Simulation summary

DFT-PBEsol run on rhombohedral Hf₃PtS₇Te (space group #160) (remark: without LO-TO splitting) finished: top zone-centre optical mode = 342 cm-1
DFT (LDA) run on cubic Rh₃Ga (space group #221) (remark: without LO-TO splitting) finished: top zone-centre optical mode = 234 cm-1
MACE-MPA-0 (machine-learned potential) run on Mg3CdGe8 (space group R-3m) (remark: without LO-TO splitting) finished: top zone-centre optical mode = 214 cm-1
DFT (r2SCAN) run on tetragonal SrLi₂SiTe₄ (space group #121), +2.4% biaxial strain in the (001) plane, other dimensions held (remark: without LO-TO splitting) finished: top zone-centre optical mode = 346 cm-1
HSE06+D3(BJ) run on monoclinic ordered SnS₀.₅Te₀.₅Se (space group #8) (remark: without LO-TO splitting) finished: top zone-centre optical mode = 360 cm-1
DFT (r2SCAN) run on tetragonal Co₂HfGa (space group #123), -3% biaxial strain in the (001) plane (remark: without LO-TO splitting) finished: top zone-centre optical mode = 262 cm-1
PET-OMat-S (machine-learned potential) run on Y2Sc2Se3S (space group Pm), -1% biaxial strain in the (001) plane (remark: without LO-TO splitting) finished: top zone-centre optical mode = 322 cm-1
HISS run on CdZn2Se3 (space group P3m1), at 1.5 GPa (remark: without LO-TO splitting) finished: top zone-centre optical mode = 242 cm-1
SevenNet-l3i5 (machine-learned potential) run on trigonal Ta₂Mo (space group #164) (remark: without LO-TO splitting) finished: top zone-centre optical mode = 207 cm-1
rVV10 run on rhombohedral VN₂S₆ (space group #146), +1.5% biaxial strain in the (0001) plane (remark: without LO-TO splitting) finished: top zone-centre optical mode = 686 cm-1
GFN1-xTB (tight binding) run on monoclinic ordered Sn₀.₁₂₅Si₀.₈₇₅ (space group #8), +1.6% biaxial strain in the (001) plane (remark: without LO-TO splitting) finished: top zone-centre optical mode = 456 cm-1
DFT (r2SCAN) run on triclinic YLu₂ScO₆ (space group #1) (remark: without LO-TO splitting) finished: top zone-centre optical mode = 652 cm-1
hybrid DFT (HSE06) run on rhombohedral Li₅Br₄F (space group #166) (remark: without LO-TO splitting) finished: top zone-centre optical mode = 404 cm-1
hybrid DFT (HSE06) run on Ba2Sn3O8 (space group C2/m), -1.5% biaxial strain in the (001) plane (remark: without LO-TO splitting) finished: top zone-centre optical mode = 632 cm-1
r2SCAN+D3(BJ) run on tetragonal BaAgPO₄ (space group #82) (remark: without LO-TO splitting) finished: top zone-centre optical mode = 1011 cm-1
MACE-MPA-0 (machine-learned potential) run on tetragonal LaIrSiN (space group #129) (remark: without LO-TO splitting) finished: top zone-centre optical mode = 660 cm-1